Computed values

Crystal, Case, Theory, Remark, ΔBE(Zn 2p) relative to the Zn mean in the defect-free film [eV]
"In-Ga-Zn oxide (amorphous, 1:3:6 metal atomic ratio)", "Zn atom (neighbours O at 1.98, 2.00 and 2.05 Å; H at 1.62 Å; nearest metal Zn at 3.00 Å; 1.62 Å from the defect) at an O vacancy with one H 2.9 Å away (charge -1; as H on metal; the missing O was bonded to 1 Ga and 2 Zn; the metals nearest to the vacant site are Ga at 1.5 Å, Zn at 1.7 Å, Zn at 1.8 Å, Zn at 2.7 Å and Ga at 3.3 Å)", r²SCAN ΔSCF, "not checked against measurements; a learned potential made the glass; metals trap two of the electrons, and in HSE06 such forms are almost never as stable as charge +1; without the cell's charged background, about 0.2 eV higher per unit of positive charge", -0.04